According to r2SCAN+rVV10, HfSSe (space group C2/m, monoclinic) has a lowest optical phonon at the zone centre (negative if imaginary) of 56.55 cm⁻¹.
According to RPBE, TaNbC2 (space group P4/mmm) has a lowest optical phonon at the zone centre (negative if imaginary) of 171.9 cm⁻¹.
According to SevenNet-0 (machine-learned potential), V4AlSe8 (space group F-43m) has a lowest optical phonon at the zone centre (negative if imaginary) of 67.85 cm⁻¹.
At the PET-MAD-S 1.6 (machine-learned potential) level, ZrSiS (space group P4/nmm, tetragonal) (-0.8% [100] uniaxial strain) shows a lowest optical phonon at the zone centre (negative if imaginary) of 132.2 cm⁻¹.
At the PET-MAD-S 1.6 (machine-learned potential) level, Ge5Si3 (space group P3m1, trigonal) (+1.2% [1-100] uniaxial strain) shows a lowest optical phonon at the zone centre (negative if imaginary) of 53.79 cm⁻¹.
At the PBEsol level, CoV2 (space group Fm-3m, cubic) shows a lowest optical phonon at the zone centre (negative if imaginary) of 223.7 cm⁻¹.
According to PET-OMat-S (machine-learned potential), Ba2AlNbO6 (space group P4/mmm, tetragonal) has a lowest optical phonon at the zone centre (negative if imaginary) of 106.5 cm⁻¹.
At the PBE level, cuprite (Cu2O) (+3% [111] uniaxial strain) shows a lowest optical phonon at the zone centre (negative if imaginary) of 62.06 cm⁻¹.